With DFT-HSE06, we obtain for the (001) facet of Ta2MoGe2Si4 (C2) (6.6 Å film) a theoretical band gap of 0.00 eV.
With DFT-HSE06, we obtain for a free-standing 2D crystal of MnAlTe4 (P2/m) (2 layers) a theoretical band gap of 0.00 eV.